Simulation summary

HSE06@PBE gives BaSrHf2O6 [No. 65] (+1.5% [100] uniaxial strain) a theoretical direct gap Eg,dir of 5.558 eV.
PBE gives baddeleyite-type TaNO (-1.2% [001] uniaxial strain) an electron effective mass m* of 0.85 m_e.
RPBE predicts that BaSrFeBiO6 [F-43m] (+3.6% biaxial strain in the (001) plane) (remark: not the ground state) has a magnetization M of 0.30 μB per atom.
PBE+U gives PbNiAsO4 [No. 2] a cell volume per atom of 17.6 Å^3/atom.
PBEsol gives Ba2AlNbO6 [Fm-3m] a bulk modulus of 173 GPa.
PBEsol predicts that Al2ScN3 [No. 156] (lattice fixed to that of Al2GaN3) has a theoretical direct gap Eg,dir of 2.826 eV.
PET-OMAD-S (machine-learned potential) predicts that HfMo3N4 [No. 164] has a lowest Γ-point phonon frequency excluding acoustic modes (imaginary reported as negative) of 104.0 cm-1.
PBE predicts that FePd3 [No. 123] (lattice fixed to that of FeCo3) has an electronic DOS in a window of about ±0.2 eV centered on the Fermi energy of 0.909 states/eV per atom, a Fermi-surface average of vF of 4.291 10⁵ m/s, a spin polarisation in the vicinity of the Fermi level of 18.87 % and a max. atomic spin moment ms of 2.369 μB. Experiment gives unstrained FePd3 (AuCu3 type, Pm-3m) an ordered moment of 2.73 μB (for Fe, literature value, atomic order possibly incomplete).
PBEsol predicts that rock-salt CsCl has an εs of 6.0. Experimentally, CsCl (Pm-3m) has a static permittivity of 7.2 (infrared reflectivity oscillator fit).
GFN1-xTB (tight binding) gives SnSi3CGe3 [No. 8] (-0.75% [010] uniaxial strain) a cell volume per atom of 20.1 Å^3/atom.
rev-vdW-DF2 gives SnGeSe2 [P21/m] a formation enthalpy of -0.35 eV atom⁻¹.
LDA predicts that Mg2CdZnO4 [No. 123] (-1.5% equibiaxial strain in (001)) (remark: without LO-TO splitting) has a highest Γ-point phonon frequency of 621 cm-1.
LDA gives GeSi2O6 [No. 5] ((100)-plane biaxial strain: +1.5%, cell clamped out of plane) a theoretical energy band gap of 4.10 eV.
PET-OMAD-S (machine-learned potential) gives MgScGaSnN4 [No. 6] (+3.6% equibiaxial strain in (100)) a cell volume per atom of 13.7 Å^3/atom.
rev-vdW-DF2 gives Ge2Bi2O5 [No. 164] a ρ of 7.686 g/cc, a mean nearest-neighbour (NN) spacing of 2.342 Å, a unit-cell parameter a of 3.542 Å, a c of 12.79 Å and an average distance from the Bi site to its 3 nearest neighbors of 2.265 Å.
SevenNet-l3i5+D3(BJ) (machine-learned potential) predicts that CdI2-type SnSe2 (strained +5.4% in shear between [1-100] and [0001]) (remark: without LO-TO splitting) has a highest Γ-point phonon frequency of 217 cm-1.
r2SCAN predicts that W2TeO9 [No. 123] has a formation enthalpy of -1.81 eV atom⁻¹.
AM05 gives NbWMo2Si8 [I-4m2] a cell volume per atom of 13.5 Å^3/atom.
PBE predicts that Ni2CoPd [P-6m2] has a ρ of 9.615 g/cc, a mean nearest-neighbour (NN) spacing of 2.490 Å, a unit-cell parameter a of 2.605 Å, a c of 8.310 Å and an average distance from the Ni site to its 12 nearest neighbors of 2.585 Å.
rVV10 predicts that VSnAs2Cl2 [No. 10] (pressure: 1.5 GPa) has a unit-cell parameter a of 5.555 Å, a b-axis lattice constant of 3.263 Å, a c of 7.751 Å, a ρ of 4.886 g/cc, a mean nearest-neighbour (NN) spacing of 2.468 Å and a shortest As–neighbor distance in the first coordination shell of 2.428 Å.
Tersoff (force field) gives 4H-SiC [No. 186] (+2% [11-20] uniaxial strain) a lowest Γ-point phonon frequency excluding acoustic modes (imaginary reported as negative) of 212.0 cm-1.
r2SCAN+rVV10 gives Ru5Rh3 [Im-3m] a magnetization M of 1.18 μB per atom.
PBE predicts that GaAl2N3 [No. 71] (+2% equibiaxial strain in (001)) has an εs of 36.2.
PBE predicts that TaSbO5 [No. 107] has a cell volume per atom of 18.9 Å^3/atom.